Calculated properties

[r2SCAN+D3(BJ)-ATM] TiPd₁₄Sn (space group P4/mmm): density of states N(E) averaged over approximately EF ± 0.4 eV = 0.923 states/eV per atom
[HSE06] MgHgS2, (010) film, about 9 Å thick (on the ordered crystal's own axes), with Pb for the outermost Hg: valence band maximum below the vacuum level = 6.9 eV
[r2SCAN+D3(BJ)] Nb3Ag2 (space group I4/mmm): average volume per atom = 17 Å³ per atom
[r2SCAN+rVV10] silver tricyanomethanide (AgC₄N₃) (space group Ima2), chlorine dopant on a silver site, 1 of 4 replaced: calculated maximum gap around the Fermi energy = 1.832 eV, calculated HOMO-LUMO gap = 1.832 eV
[PBEsol] CuAlSTe (space group Cc), (010) facet, 4.0 Å thick film: E_surf = 0.4 J/m²
[LDA] SnTaNbO₆ (space group Cm), (010) facet, 7.7 Å thick film: valence band maximum below the vacuum level = 6.7 eV
[HSE06] Y₃PtGa₃ (space group P1̄), germanium dopant on a gallium site (next to 1 Ga and 3 Pt), 1 of 12 replaced: substitution energy E_sub = -0.3 eV
[HSE03] Zr₄GeC₂As (space group P6̄m2), (112̄0) facet, 6.7 Å thick film (remark: doubtful: it includes the strain energy of another functional's geometry): E_surf = 2.0 J/m²
[PBEsol] K2CdCl4 (space group C2/m) (remark: doubtful): direction-averaged hole mass mh (harmonic mean) = 1.392 m₀
[PBEsol] Au2Ni3Sn2 (space group R-3m), neutral Au interstitial, 28-atom cell, from the pure elements: E_f = 1.2 eV
[r²SCAN] PdPtGe (space group P31m), neutral Pt-on-Ge antisite (next to 3 Pd and 6 Pt), 27-atom cell: density of states N(E) averaged over approximately EF ± 0.4 eV = 0.452 states/eV per atom
[PBEsol] Ni₃Fe (space group P6₃/mmc), (0001) facet, 8.0 Å thick film: density of states N(E) averaged over approximately EF ± 0.2 eV = 0.925 states/eV per atom, electron spin polarization in an energy window around EF = -63.24 %, largest single-site spin moment (m_max) = 2.921 μB
[PBEsol] Au (space group Im-3m): density of states N(E) averaged over approximately EF ± 0.4 eV = 0.279 states/eV per atom
[LDA] Cr₅Ge₃C (space group P6₃/mcm), boron dopant on a carbon site, B doping level: 25%: density of states N(E) averaged over approximately EF ± 0.4 eV = 1.104 states/eV per atom, electron spin polarization in an energy window around EF = -0.77 %, total magnetic moment per cell = 5.194 μB, largest single-site spin moment (m_max) = 0.287 μB
[MACE-MPA-0 (machine-learned potential)] CoAg₃Al₄ (space group C222): average volume per atom = 15 Å³ per atom
[HSE06] stannite Cu2CdSnSe4 (space group I-42m), Ca substituting for Cu, 1 in 8: calculated maximum gap around the Fermi energy = 0.568 eV, calculated HOMO-LUMO gap = 0.000 eV [experiment: undoped Cu2CdSnSe4 (tetragonal, I-42m): band gap = 0.96 eV]